triiron aluminide [No. 225] by phonons alone in PBEsol, with the spins held in order, at 300 K => phonon-limited resistivity at 300 K 15.96 μΩ cm, phonon-limited mean free path of electrons at 300 K 10.5 nm; vs measured: resistivity 80 μΩ cm
triiron silicide [No. 221] by phonons alone in PBEsol, with the spins held in order, at 300 K => phonon-limited resistivity at 300 K 43.90 μΩ cm, phonon-limited mean free path of electrons at 300 K 3.6 nm; vs measured: Fe3Si (BiF3 type (D03), Fm-3m): resistivity 130 μΩ cm
TiFe6Si [No. 123] by phonons alone in PBEsol, with the spins held in order, at 300 K => phonon-limited resistivity at 300 K 33.35 μΩ cm, phonon-limited mean free path of electrons at 300 K 5.4 nm